{"formula": "atomic H adsorbed on Al-terminated γ-TiAl(110) precovered with 17.5 Al per nm²", "case": "simulation cell of 1.37 nm² in the surface plane", "xc": "rev-vdW-DF2", "closest H(ads)–Al(surf) contact [Å]": 1.82}